Task: estimate the DFT-HSE06 result for a substitutional calcium impurity at the silicon site in 4H-SiC (4H polytype, charge +1, spin 3/2, on the quasi-cubic site of Si, about Cs symmetry, nucleus: Si with 4 C at 1.86 to 1.89 Å, 1.86 Å from the atom with the most spin, mean of 6 alike) (remark: a state with opposed spins is lower; the ground state is unsure; the isotropic part lacks core polarization).
Answer: isotropic ²⁹Si hyperfine coupling a 9.30 MHz and axial ²⁹Si hyperfine coupling b (A∥ = a + 2b) 0.15 MHz